ZrMoAl (Amm2), compare: mixture | BEEF-vdW | energy of formation ΔEf at the BEEF-vdW level -0.345 eV/atom | BEEF-vdW ensemble spread in E_form 0.020 eV/atom | ensemble spread of the energy of decomposition into competing phases 16 meV per atom | share of ensemble functionals that energetically favor it over the mixture of competing phases 16 %